DFT results

- antiperovskite Mn₃ZnN [Pm3̄m]: r2SCAN calculated density 6.62 g/cm³, energy relative to competing phases -32 meV per atom, cohesive energy (E_coh) 3.56 eV/atom, DOS(E_F) 0.37 per eV per atom
- Ba2Fe3IrAs4 [C222]: r2SCAN calculated density 7.34 g/cm³, energy relative to competing phases 62 meV per atom, cohesive energy (E_coh) 4.32 eV/atom, DOS(E_F) 0.49 per eV per atom
- Mn₆CN₂ [Pnnm]: r2SCAN+rVV10 calculated density 6.32 g/cm³, energy relative to competing phases 60 meV per atom, cohesive energy (E_coh) 4.57 eV/atom, DOS(E_F) 0.55 per eV per atom
- Nb₂Ge [Pnma], no spin: r2SCAN calculated density 8.36 g/cm³, cohesive energy (E_coh) 6.09 eV/atom, DOS(E_F) 0.367 per eV per atom
- Ag₂BiIO₆ [P1̄]: r2SCAN+rVV10 calculated density 7.78 g/cm³, energy relative to competing phases 11 meV per atom, cohesive energy (E_coh) 3.33 eV/atom
- ScRh₂ [Fd3̄m]: r2SCAN calculated density 8.58 g/cm³, energy relative to competing phases 55 meV per atom, cohesive energy (E_coh) 5.70 eV/atom, DOS(E_F) 0.57 per eV per atom
- Ca3Pm3TlGeN2 [R-3m]: r2SCAN+rVV10 calculated density 6.16 g/cm³, energy relative to competing phases 46 meV per atom, DOS(E_F) 0.05 per eV per atom
- Y₇Zn₂H₁₀ [I4/mmm]: r2SCAN calculated density 4.74 g/cm³, energy relative to competing phases 2 meV per atom, cohesive energy (E_coh) 3.61 eV/atom, DOS(E_F) 0.29 per eV per atom
- TiGe₃N₅ [P2₁/m]: r2SCAN calculated density 4.75 g/cm³, energy relative to competing phases 102 meV per atom, cohesive energy (E_coh) 4.94 eV/atom
- SrAlSbO₄ [P4/nmm]: r2SCAN calculated density 4.96 g/cm³, energy relative to competing phases 148 meV per atom, cohesive energy (E_coh) 5.28 eV/atom
- SrTh₂H₆ [P4/nmm]: r2SCAN calculated density 7.31 g/cm³, energy relative to competing phases 25 meV per atom, cohesive energy (E_coh) 3.65 eV/atom, DOS(E_F) 0.31 per eV per atom
- MnWO3(SeO4) [C2/m]: r2SCAN+U+rVV10 calculated density 5.47 g/cm³, energy relative to competing phases 167 meV per atom